First-principles data

[r2SCAN+rVV10] amorphous Ta2O5, reaction Ta-O + CH3OH → Ta-OCH3 + H-O of one molecule with one Ta-O bond, at one 1.9 Å bond picked for a low transition state, with the attacked Ta bonded to 6 O, and the leaving O to 2 Ta at an angle of 130° to the bond, before the molecule comes (remark: a learned potential made the glass): net atomic charge on the attacked Ta (Bader) = 2.96 e, net atomic charge of the leaving O from Bader analysis = -1.18 e